Within HSE06, trigonal Al4Cu5Pt (P3m1) (remark: doubtful) is found to have a density of states N(E) averaged over approximately EF ± 0.2 eV of 0.243 states/eV per atom.
Cu5In2Sn (I4/mmm) was studied in r2SCAN, where its E_form equals 0.15 eV atom⁻¹.
tetragonal Li2SrBaS2F2 (P4mm) was studied in PBEsol, where its lowest zone-centre optic mode frequency (negative when imaginary) equals 90.41 cm^-1.
tetragonal BiAl3Te2 (I4/mmm) was studied in MACE-MPA-0 (machine-learned potential), where its lowest zone-centre optic mode frequency (negative when imaginary) equals 27.65 cm^-1.